First-principles data

a tetragonal PbTiO3(001) thin film (space group P4mm) with silver (001) top and bottom electrodes shorted together (t_FE = 16 cation layers, TiO2 bottom termination, PbO top termination, fcc Ag strained to the FE lattice, sharp interfaces, single domain, P↑ (spontaneously flipped from P↓)) was studied in RPBE on r2SCAN+rVV10 geometries (remark: not checked against measurements; the electrode is strained by up to 5.0%; sensitive to the k-mesh; a band edge is near the Fermi level in r2SCAN+rVV10, so carriers may spill into the film), where its out-of-plane electric field E_film (negative if opposed to the polarization P) equals -2.8 MV/cm.
Within r2SCAN+rVV10, a short-circuited W(110)/Hf0.5Zr0.5O2(001)/W(110) capacitor with a polar Pca2_1 film (8-cation-layer film, cation-ordered, strained bcc W electrodes matching the film, abrupt single domain, cubic fluorite taken as zero polarization, Mo in place of W in the top electrode's first plane, the top interface at the tail of P) (remark: not checked against measurements) is found to have an out-of-plane electric field E_film (negative if opposed to the polarization P) of 2.3 MV/cm.
Within RPBE on r2SCAN+rVV10 geometries, a shorted capacitor of polar (Pca21) ZrO2 (111) between Co(0001) electrodes (6 cation planes thick, hcp Co strained to fit the film, abrupt single-domain model, polarization counted from cubic fluorite) (remark: not checked against measurements; an electrode reconstructed) is found to have an out-of-plane electric field E_film (negative if opposed to the polarization P) of 0.3 MV/cm.
Within TASK on r2SCAN+rVV10 geometries, an MFM capacitor at V = 0 (film: Pca21 Hf0.5Zr0.5O2 (001), both electrodes: TaN (111) with Ta termination) (single-domain ordered alloy with 8 cation layers, abrupt contacts to rock-salt TaN strained to the film's lattice, zero of polarization at cubic fluorite, polarized away from the top contact, where 1/2 H is added per outermost cation) (remark: not checked against measurements) is found to have an out-of-plane electric field E_film (negative if opposed to the polarization P) of 6.0 MV/cm.